{"formula": "Si(110), with one H on each top Si atom", "case": "etch step (*Si)(*SiH)2SiI + I2(g) → (*Si)(*SiH)SiI2 + *SiHI (I2 breaking the Si-Si chain bond), 1.25 nm² cell", "xc": "r2SCAN+rVV10", "change Δp in the outward component of the cell's electric dipole moment from the starting surface to the final state with products adsorbed [e Å]": -0.11}
{"formula": "Ge(100)-(2×1), with one F on each dimer atom", "case": "etch step Br2(g) → Br (on a further Ge and a further Ge) + Br (on the site's own Ge), with the surface's Ge-Ge parted, and Ge-F formed (the first reaction of Br2 near the Ge-Ge back bond of (*Ge)2GeF2; once the site has reacted with 1 F2), 1.28 nm² cell", "xc": "r2SCAN+rVV10", "out-of-plane dipole change per cell at the transition state (relative to the surface before reaction, positive outwards) [e Å]": 0.03, "change Δp in the outward component of the cell's electric dipole moment from the starting surface to the final state with products adsorbed [e Å]": 0.21}